DFT results

Crystal & Symmetry & Case & Theory & Remark & Solute-vacancy binding energy (positive if they attract) [eV] \\
\hline
ruthenium monosilicide & Pm$\bar{3}$m & vacancy-mediated Cr diffusion, occupying the Si lattice site, associated with a missing Si atom & DFT-r2SCAN & not checked against measurements & -0.04 \\